Simulation summary

a mean-field microkinetic model on rev-vdW-DF2 (worse than guessing on published processes) run on thermal ALD of HfSi on Si-terminated HfSi(210) (axes b < c < a) from Hf(N(CH3)2)3Cp, then SiH2I2, doses: 10 Pa for 2 s then 100 Pa for 10 s, with 5 s purges (remark: this model missed its lab check; the model has no sink for the precursor's carbon, so any that stays limits growth; no growth of HfSi, with solid SiC favoured; that may be false, as this functional puts deposition too far uphill) finished: net per-cycle Hf growth at 200 °C = 0.00 atoms/nm², net per-cycle Si growth at 200 °C = 0.00 atoms/nm², net per-cycle Hf growth at 300 °C = 0.00 atoms/nm², net per-cycle Si growth at 300 °C = 0.00 atoms/nm², net per-cycle Hf growth at 400 °C = 0.00 atoms/nm², net per-cycle Si growth at 400 °C = 0.00 atoms/nm²